Task: estimate the TASK on r2SCAN geometries result for GaN (hexagonal, P63mc) with 2.78% Be occupancy on the Ga site (1.2×10²¹ cm⁻³) (neutral dopants on a regular lattice, r2SCAN cell of the dopant-free crystal, SOC off) (remark: not checked against measurements).
Answer: valence-band shift ΔE_v relative to the undoped crystal, aligned at the host cores 0.075 eV, retained spectral weight at the valence band maximum (VBM) 96 %, Be character at the top of the valence band 0.4 %, shift of the conduction band minimum on doping, referenced to the host atomic cores 0.085 eV, band-unfolding weight of the CBM state 99 % and beryllium character of the conduction band edge 0.4 %

Task: estimate the TASK on r2SCAN geometries result for SiGe (F-43m) with Ga on 3.12% of the Ge sites (7.3×10²⁰ cm⁻³) (ordered alloy, periodic array of neutral dopants, at the undoped r2SCAN lattice, no spin-orbit coupling) (remark: not checked against measurements).
Answer: valence-band shift ΔE_v relative to the undoped crystal, aligned at the host cores 0.115 eV, retained spectral weight at the valence band maximum (VBM) 97 %, Ga character at the top of the valence band 3.6 %, shift of the conduction band minimum on doping, referenced to the host atomic cores 0.060 eV, band-unfolding weight of the CBM state 99 % and gallium character of the conduction band edge 0.9 %

Q: What does TASK on r2SCAN geometries give for Si3Ge (space group P-4m2) in which C replaces 2.08% of the Si atoms (7.5×10²⁰ cm⁻³) (ordered alloy, periodic array of neutral dopants, site beside 4 Si, at the undoped r2SCAN lattice, site symmetry -42m, no spin-orbit coupling) (remark: not checked against measurements; another form is close in energy, and other methods may prefer it)?
A: The valence-band shift ΔE_v relative to the undoped crystal, aligned at the host cores is -0.010 eV, the retained spectral weight at the valence band maximum (VBM) is 96 %, the C character at the top of the valence band is 1.6 %, the shift of the conduction band minimum on doping, referenced to the host atomic cores is -0.024 eV, the band-unfolding weight of the CBM state is 97 % and the carbon character of the conduction band edge is 0.0 %.

Q: What does LAK on r2SCAN geometries give for GaAs (space group F-43m) doped with 6.9×10²⁰ cm⁻³ Zn occupying 3.12% of the Ga sublattice (neutral dopants on a regular lattice, r2SCAN cell of the dopant-free crystal, SOC off) (remark: not checked against measurements)?
A: The valence-band shift ΔE_v relative to the undoped crystal, aligned at the host cores is 0.084 eV, the retained spectral weight at the valence band maximum (VBM) is 98 %, the Zn character at the top of the valence band is 2.0 %, the shift of the conduction band minimum on doping, referenced to the host atomic cores is 0.056 eV, the band-unfolding weight of the CBM state is 95 % and the zinc character of the conduction band edge is 0.4 %.

Task: estimate the HSE06 on r2SCAN geometries result for InAs (space group F-43m) doped with 6.6×10²⁰ cm⁻³ Si occupying 3.7% of the As sublattice (regular array of uncharged dopant atoms, r2SCAN+rVV10-optimized cell of the undoped host, spin-orbit effects omitted) (remark: not checked against measurements).
Answer: valence-band shift ΔE_v relative to the undoped crystal, aligned at the host cores 0.145 eV, retained spectral weight at the valence band maximum (VBM) 92 %, Si character at the top of the valence band 5.6 %, shift of the conduction band minimum on doping, referenced to the host atomic cores 0.106 eV, band-unfolding weight of the CBM state 98 % and silicon character of the conduction band edge 1.2 %

Q: What does TASK on r2SCAN geometries give for InP (space group F-43m) doped with 7.3×10²⁰ cm⁻³ C occupying 3.7% of the P sublattice (regular array of uncharged dopant atoms, r2SCAN+rVV10-optimized cell of the undoped host, spin-orbit effects omitted) (remark: not checked against measurements)?
A: The valence-band shift ΔE_v relative to the undoped crystal, aligned at the host cores is 0.056 eV, the retained spectral weight at the valence band maximum (VBM) is 98 %, the C character at the top of the valence band is 3.4 %, the shift of the conduction band minimum on doping, referenced to the host atomic cores is -0.165 eV, the band-unfolding weight of the CBM state is 84 % and the carbon character of the conduction band edge is 5.9 %.

Task: estimate the TASK on r2SCAN geometries result for InAs:Mg (F-43m, [Mg] = 1.1×10²¹ cm⁻³, 6.25% of the In sublattice) (regular array of uncharged dopant atoms, r2SCAN+rVV10-optimized cell of the undoped host, spin-orbit effects omitted) (remark: not checked against measurements).
Answer: valence-band shift ΔE_v relative to the undoped crystal, aligned at the host cores 0.043 eV, retained spectral weight at the valence band maximum (VBM) 99 %, Mg character at the top of the valence band 0.4 %, shift of the conduction band minimum on doping, referenced to the host atomic cores 0.234 eV, band-unfolding weight of the CBM state 95 % and magnesium character of the conduction band edge 0.8 %

Q: What does LAK on r2SCAN geometries give for InAs (space group F-43m) doped with 5.6×10²⁰ cm⁻³ Bi occupying 3.12% of the As sublattice (regular array of uncharged dopant atoms, r2SCAN+rVV10-optimized cell of the undoped host, spin-orbit effects omitted) (remark: not checked against measurements)?
A: The valence-band shift ΔE_v relative to the undoped crystal, aligned at the host cores is 0.078 eV, the retained spectral weight at the valence band maximum (VBM) is 94 %, the Bi character at the top of the valence band is 7.6 %, the shift of the conduction band minimum on doping, referenced to the host atomic cores is 0.016 eV, the band-unfolding weight of the CBM state is 99 % and the bismuth character of the conduction band edge is 1.2 %.

Q: What does DFT-r2SCAN give for P6_3mc GaN with a substitutional S_N concentration of 9.2×10²⁰ cm⁻³ (2.08% of N sites) (neutral dopants on a regular lattice, r2SCAN cell of the dopant-free crystal, SOC off) (remark: not checked against measurements)?
A: The valence-band shift ΔE_v relative to the undoped crystal, aligned at the host cores is -0.031 eV, the retained spectral weight at the valence band maximum (VBM) is 98 %, the S character at the top of the valence band is 1.0 %, the shift of the conduction band minimum on doping, referenced to the host atomic cores is -0.009 eV, the band-unfolding weight of the CBM state is 98 % and the sulfur character of the conduction band edge is 0.7 %.

Task: estimate the LAK on r2SCAN geometries result for Si3Ge (P-4m2) with Bi on 2.08% of the Si sites (7.5×10²⁰ cm⁻³) (ordered alloy, periodic array of neutral dopants, site beside 2 Si and 2 Ge, at the undoped r2SCAN lattice, site symmetry mm2, no spin-orbit coupling) (remark: not checked against measurements; another form is close in energy, and other methods may prefer it).
Answer: valence-band shift ΔE_v relative to the undoped crystal, aligned at the host cores -0.024 eV, retained spectral weight at the valence band maximum (VBM) 98 %, Bi character at the top of the valence band 2.9 %, shift of the conduction band minimum on doping, referenced to the host atomic cores -0.036 eV, band-unfolding weight of the CBM state 98 % and bismuth character of the conduction band edge 1.9 %

Q: What does TASK on r2SCAN geometries give for ZnO (P63mc) with Ta on 2.78% of the Zn sites (1.2×10²¹ cm⁻³) (periodic array of neutral dopants, at the undoped r2SCAN lattice, site symmetry 3m, no spin-orbit coupling) (remark: not checked against measurements; its carriers are neither clearly free nor bound)?
A: The valence-band shift ΔE_v relative to the undoped crystal, aligned at the host cores is -0.027 eV, the retained spectral weight at the valence band maximum (VBM) is 77 % and the Ta character at the top of the valence band is 0.1 %.

Task: estimate the LAK on r2SCAN geometries result for InAs:Be (F-43m, [Be] = 1.1×10²¹ cm⁻³, 6.25% of the In sublattice) (regular array of uncharged dopant atoms, r2SCAN+rVV10-optimized cell of the undoped host, spin-orbit effects omitted) (remark: not checked against measurements).
Answer: valence-band shift ΔE_v relative to the undoped crystal, aligned at the host cores 0.070 eV, retained spectral weight at the valence band maximum (VBM) 96 %, Be character at the top of the valence band 0.8 %, shift of the conduction band minimum on doping, referenced to the host atomic cores 0.100 eV, band-unfolding weight of the CBM state 100 % and beryllium character of the conduction band edge 2.1 %

Q: What does LAK on r2SCAN geometries give for Si3Ge (space group P-4m2) in which In replaces 2.08% of the Ge atoms (2.5×10²⁰ cm⁻³) (ordered-alloy model without spin-orbit coupling, periodic arrangement of neutral dopant atoms, undoped bulk r2SCAN cell dimensions) (remark: not checked against measurements)?
A: The valence-band shift ΔE_v relative to the undoped crystal, aligned at the host cores is 0.113 eV, the retained spectral weight at the valence band maximum (VBM) is 76 %, the In character at the top of the valence band is 6.3 %, the shift of the conduction band minimum on doping, referenced to the host atomic cores is 0.023 eV, the band-unfolding weight of the CBM state is 99 % and the indium character of the conduction band edge is 0.8 %.

Q: What does DFT-r2SCAN give for P6_3mc GaN with a substitutional Se_N concentration of 9.2×10²⁰ cm⁻³ (2.08% of N sites) (neutral dopants on a regular lattice, r2SCAN cell of the dopant-free crystal, SOC off) (remark: not checked against measurements)?
A: The valence-band shift ΔE_v relative to the undoped crystal, aligned at the host cores is -0.013 eV, the retained spectral weight at the valence band maximum (VBM) is 98 %, the Se character at the top of the valence band is 2.1 %, the shift of the conduction band minimum on doping, referenced to the host atomic cores is -0.017 eV, the band-unfolding weight of the CBM state is 97 % and the selenium character of the conduction band edge is 0.6 %.

Task: estimate the HSE06 on r2SCAN geometries result for P42/mnm SnO2 with [Hf_Sn] = 1.1×10²¹ cm⁻³ (4.17% of Sn sites) (neutral dopants on a regular lattice, r2SCAN cell of the dopant-free crystal, SOC off) (remark: not checked against measurements).
Answer: valence-band shift ΔE_v relative to the undoped crystal, aligned at the host cores 0.006 eV, retained spectral weight at the valence band maximum (VBM) 100 %, Hf character at the top of the valence band 0.0 %, shift of the conduction band minimum on doping, referenced to the host atomic cores 0.162 eV, band-unfolding weight of the CBM state 96 % and hafnium character of the conduction band edge 0.8 %

Q: What does DFT-r2SCAN give for InGaZnO4 (R3m) with Hf on 11.1% of the Zn sites (1.4×10²¹ cm⁻³) (crystal with Ga and Zn in separate layers, periodic array of neutral dopants, at the undoped r2SCAN lattice, no spin-orbit coupling) (remark: not checked against measurements)?
A: The valence-band shift ΔE_v relative to the undoped crystal, aligned at the host cores is -0.196 eV, the retained spectral weight at the valence band maximum (VBM) is 67 %, the Hf character at the top of the valence band is 0.3 %, the shift of the conduction band minimum on doping, referenced to the host atomic cores is -0.072 eV, the band-unfolding weight of the CBM state is 99 % and the hafnium character of the conduction band edge is 1.0 %.

Task: estimate the LAK on r2SCAN+rVV10 geometries result for 2H-WS2 (P63/mmc) with V on 2% of the W sites (3.7×10²⁰ cm⁻³) (bulk layered crystal, periodic array of neutral dopants, at the undoped r2SCAN+rVV10 lattice, no spin-orbit coupling) (remark: not checked against measurements).
Answer: valence-band shift ΔE_v relative to the undoped crystal, aligned at the host cores 0.056 eV, retained spectral weight at the valence band maximum (VBM) 97 %, V character at the top of the valence band 4.8 %, shift of the conduction band minimum on doping, referenced to the host atomic cores 0.021 eV, band-unfolding weight of the CBM state 99 % and vanadium character of the conduction band edge 2.1 %

Task: estimate the TASK on r2SCAN geometries result for zinc-blende SiC (3C, F-43m) with 3.12% Bi substitution on the Si sublattice (1.5×10²¹ dopants/cm³) (neutral dopants on a regular lattice, r2SCAN cell of the dopant-free crystal, SOC off) (remark: not checked against measurements).
Answer: valence-band shift ΔE_v relative to the undoped crystal, aligned at the host cores -0.058 eV, retained spectral weight at the valence band maximum (VBM) 96 %, Bi character at the top of the valence band 1.7 %, shift of the conduction band minimum on doping, referenced to the host atomic cores -0.062 eV, band-unfolding weight of the CBM state 97 % and bismuth character of the conduction band edge 5.3 %

Task: estimate the TASK on r2SCAN geometries result for Si3Ge (space group P-4m2) with 4.17% of the Si atoms replaced by Bi (1.5×10²¹ cm⁻³) (ordered alloy, periodic array of neutral dopants, site beside 2 Si and 2 Ge, at the undoped r2SCAN lattice, site symmetry mm2, no spin-orbit coupling) (remark: not checked against measurements; another form is close in energy, and other methods may prefer it).
Answer: valence-band shift ΔE_v relative to the undoped crystal, aligned at the host cores -0.051 eV, retained spectral weight at the valence band maximum (VBM) 96 %, Bi character at the top of the valence band 6.2 %, shift of the conduction band minimum on doping, referenced to the host atomic cores -0.089 eV, band-unfolding weight of the CBM state 95 % and bismuth character of the conduction band edge 2.5 %

Task: estimate the DFT-r2SCAN result for InGaZnO4 in the R3m structure with 25% B occupancy of the In positions (dopant density 3.1×10²¹ cm⁻³) (non-SOC calculation, crystal with distinct Ga and Zn layers, ordered array of charge-neutral dopants, local symmetry C_s, undoped lattice constants from r2SCAN) (remark: not checked against measurements; the host is distorted throughout the cell).
Answer: valence-band shift ΔE_v relative to the undoped crystal, aligned at the host cores 0.018 eV, retained spectral weight at the valence band maximum (VBM) 84 %, B character at the top of the valence band 0.1 %, shift of the conduction band minimum on doping, referenced to the host atomic cores 0.195 eV, band-unfolding weight of the CBM state 89 % and boron character of the conduction band edge 1.0 %

Q: What does LAK on r2SCAN geometries give for P63mc 4H-SiC with 2.78% Al occupancy of the Si sublattice (1.3×10²¹ cm⁻³) (neutral dopants periodically arranged on hexagonal sites (4 C neighbors, symmetry 3m), undoped lattice constants from r2SCAN, SOC omitted) (remark: not checked against measurements; another form is close in energy, and other methods may prefer it)?
A: The valence-band shift ΔE_v relative to the undoped crystal, aligned at the host cores is 0.110 eV, the retained spectral weight at the valence band maximum (VBM) is 89 %, the Al character at the top of the valence band is 2.6 %, the shift of the conduction band minimum on doping, referenced to the host atomic cores is 0.067 eV, the band-unfolding weight of the CBM state is 99 % and the aluminum character of the conduction band edge is 0.8 %.

Q: What does LAK on r2SCAN geometries give for SiGe (F-43m) with Sb on 3.12% of the Si sites (7.3×10²⁰ cm⁻³) (ordered alloy, periodic array of neutral dopants, at the undoped r2SCAN lattice, no spin-orbit coupling) (remark: not checked against measurements)?
A: The valence-band shift ΔE_v relative to the undoped crystal, aligned at the host cores is -0.039 eV, the retained spectral weight at the valence band maximum (VBM) is 99 %, the Sb character at the top of the valence band is 2.9 %, the shift of the conduction band minimum on doping, referenced to the host atomic cores is -0.058 eV, the band-unfolding weight of the CBM state is 98 % and the antimony character of the conduction band edge is 4.9 %.

Q: What does LAK on r2SCAN geometries give for InP (F-43m) with Mg on 1.56% of the In sites (3.1×10²⁰ cm⁻³) (periodic array of neutral dopants, at the undoped r2SCAN+rVV10 lattice, no spin-orbit coupling) (remark: not checked against measurements)?
A: The valence-band shift ΔE_v relative to the undoped crystal, aligned at the host cores is 0.024 eV, the retained spectral weight at the valence band maximum (VBM) is 98 %, the Mg character at the top of the valence band is 0.2 %, the shift of the conduction band minimum on doping, referenced to the host atomic cores is 0.038 eV, the band-unfolding weight of the CBM state is 99 % and the magnesium character of the conduction band edge is 0.1 %.

Q: What does TASK on r2SCAN geometries give for InGaZnO4 (R3m) with Al on 11.1% of the In sites (1.4×10²¹ cm⁻³) (crystal with Ga and Zn in separate layers, periodic array of neutral dopants, at the undoped r2SCAN lattice, no spin-orbit coupling) (remark: not checked against measurements)?
A: The valence-band shift ΔE_v relative to the undoped crystal, aligned at the host cores is 0.014 eV, the retained spectral weight at the valence band maximum (VBM) is 98 %, the Al character at the top of the valence band is 0.0 %, the shift of the conduction band minimum on doping, referenced to the host atomic cores is 0.027 eV, the band-unfolding weight of the CBM state is 100 % and the aluminum character of the conduction band edge is 0.8 %.

Q: What does LAK on r2SCAN geometries give for In2O3 (Ia-3) at a substitutional Hf doping level of 1.9×10²¹/cm³ (6.25% of In positions) (neutral dopant in a periodic supercell, site coordinated by 6 O, undoped r2SCAN lattice parameters, site symmetry 2, without SOC) (remark: not checked against measurements; another form is close in energy, and other methods may prefer it)?
A: The valence-band shift ΔE_v relative to the undoped crystal, aligned at the host cores is -0.097 eV, the retained spectral weight at the valence band maximum (VBM) is 90 %, the Hf character at the top of the valence band is 0.2 %, the shift of the conduction band minimum on doping, referenced to the host atomic cores is 0.087 eV, the band-unfolding weight of the CBM state is 98 % and the hafnium character of the conduction band edge is 1.5 %.

Q: What does HSE06 on r2SCAN geometries give for InAs:Y (F-43m, [Y] = 1.1×10²¹ cm⁻³, 6.25% of the In sublattice) (regular array of uncharged dopant atoms, r2SCAN+rVV10-optimized cell of the undoped host, spin-orbit effects omitted) (remark: not checked against measurements)?
A: The valence-band shift ΔE_v relative to the undoped crystal, aligned at the host cores is -0.135 eV, the retained spectral weight at the valence band maximum (VBM) is 94 %, the Y character at the top of the valence band is 4.3 %, the shift of the conduction band minimum on doping, referenced to the host atomic cores is 0.203 eV, the band-unfolding weight of the CBM state is 89 % and the yttrium character of the conduction band edge is 1.2 %.

Q: What does LAK on r2SCAN geometries give for Si3Ge (space group P-4m2) with 4.17% of the Si atoms replaced by Te (1.5×10²¹ cm⁻³) (ordered alloy, periodic array of neutral dopants, site beside 2 Si and 2 Ge, at the undoped r2SCAN lattice, site symmetry mm2, no spin-orbit coupling) (remark: not checked against measurements; another form is close in energy, and other methods may prefer it)?
A: The valence-band shift ΔE_v relative to the undoped crystal, aligned at the host cores is -0.172 eV, the retained spectral weight at the valence band maximum (VBM) is 95 %, the Te character at the top of the valence band is 5.5 %, the shift of the conduction band minimum on doping, referenced to the host atomic cores is -0.162 eV, the band-unfolding weight of the CBM state is 95 % and the tellurium character of the conduction band edge is 5.6 %.

Task: estimate the DFT-r2SCAN result for P6_3mc ZnO with a substitutional Sb_Zn concentration of 5.9×10²⁰ cm⁻³ (1.39% of Zn sites) (neutral dopants in a periodic supercell, lattice constants fixed at the undoped r2SCAN values, 3m site symmetry, without SOC) (remark: not checked against measurements; another form is close in energy, and other methods may prefer it).
Answer: valence-band shift ΔE_v relative to the undoped crystal, aligned at the host cores -0.008 eV, retained spectral weight at the valence band maximum (VBM) 96 %, Sb character at the top of the valence band 0.0 %, shift of the conduction band minimum on doping, referenced to the host atomic cores 0.319 eV, band-unfolding weight of the CBM state 67 % and antimony character of the conduction band edge 10 %

Q: What does TASK on r2SCAN geometries give for SiGe:C (F-43m, [C] = 1.5×10²¹ cm⁻³, 6.25% of the Ge sublattice) (ordered-alloy model without spin-orbit coupling, periodic arrangement of neutral dopant atoms, undoped bulk r2SCAN cell dimensions) (remark: not checked against measurements)?
A: The valence-band shift ΔE_v relative to the undoped crystal, aligned at the host cores is -0.040 eV, the retained spectral weight at the valence band maximum (VBM) is 92 %, the C character at the top of the valence band is 2.4 %, the shift of the conduction band minimum on doping, referenced to the host atomic cores is -0.068 eV, the band-unfolding weight of the CBM state is 91 % and the carbon character of the conduction band edge is 1.9 %.

Task: estimate the LAK on r2SCAN geometries result for Si (Fd-3m) with Ga on 3.12% of the Si sites (1.5×10²¹ cm⁻³) (periodic array of neutral dopants, at the undoped r2SCAN lattice, no spin-orbit coupling) (remark: not checked against measurements).
Answer: valence-band shift ΔE_v relative to the undoped crystal, aligned at the host cores 0.229 eV, retained spectral weight at the valence band maximum (VBM) 92 %, Ga character at the top of the valence band 8.7 %, shift of the conduction band minimum on doping, referenced to the host atomic cores 0.118 eV, band-unfolding weight of the CBM state 98 % and gallium character of the conduction band edge 2.9 %

Task: estimate the LAK on r2SCAN geometries result for InGaZnO4 in the R3m structure with 25% Al occupancy of the Ga positions (dopant density 3.1×10²¹ cm⁻³) (crystalline, Ga and Zn in distinct layers, ordered neutral dopants, lattice constants fixed at pristine r2SCAN values, SOC neglected) (remark: not checked against measurements).
Answer: valence-band shift ΔE_v relative to the undoped crystal, aligned at the host cores -0.011 eV, retained spectral weight at the valence band maximum (VBM) 99 %, Al character at the top of the valence band 0.1 %, shift of the conduction band minimum on doping, referenced to the host atomic cores 0.121 eV, band-unfolding weight of the CBM state 99 % and aluminum character of the conduction band edge 2.4 %

Q: What does TASK on r2SCAN geometries give for monoclinic β-Ga2O3 (C2/m) with 4.17% of the Ga atoms replaced by Sn (1.6×10²¹ cm⁻³) (neutral impurity under periodic boundary conditions, site surrounded by 6 O, site-symmetry group m (C_s), cell held at the undoped r2SCAN lattice, without spin-orbit coupling) (remark: not checked against measurements)?
A: The valence-band shift ΔE_v relative to the undoped crystal, aligned at the host cores is -0.065 eV, the retained spectral weight at the valence band maximum (VBM) is 96 %, the Sn character at the top of the valence band is 0.1 %, the shift of the conduction band minimum on doping, referenced to the host atomic cores is -0.208 eV, the band-unfolding weight of the CBM state is 98 % and the tin character of the conduction band edge is 5.6 %.